{"formula": "Sc6Ni2In", "sg": "Immm, #71", "xc": "r²SCAN", "hyperbolic spectral bandwidth Δ(ħω) [eV]": 0.00, "mean ε2 over 800–2500 nm (interband only, no Drude term)": 37}